DFT results

Within HSE, AlSb2Se (space group P-1) (on the lattice of InSb2Se) is found to have a calculated direct gap Eg,dir of 1.113 eV. triclinic C6H12O2 (space group P-1) was studied in HSE06+D3(BJ), where its calculated direct gap Eg,dir equals 7.287 eV.